{"formula": "C4H6AgN3O3S", "sg": "P-1", "case": "p-type transport", "xc": "HSE06 + spin-orbit coupling", "remark": "The holes are so heavy that they may hop rather than move in bands, which the calculation assumes", "Seebeck coefficient at 900 K (doping 1e+18 per cm³) [μV/K]": 821, "Seebeck coefficient at 900 K (doping 1e+19 per cm³) [μV/K]": 622, "Seebeck coefficient at 900 K (doping 1e+20 per cm³) [μV/K]": 424, "Seebeck coefficient at 900 K (doping 1e+21 per cm³) [μV/K]": 222}
{"formula": "KHgSb", "sg": "P63/mmc", "case": "p-type transport", "xc": "HSE06 + spin-orbit coupling", "Seebeck coefficient at 900 K (doping 1e+18 per cm³) [μV/K]": -118, "Seebeck coefficient at 900 K (doping 1e+19 per cm³) [μV/K]": -12, "Seebeck coefficient at 900 K (doping 1e+20 per cm³) [μV/K]": 220, "Seebeck coefficient at 900 K (doping 1e+21 per cm³) [μV/K]": 85}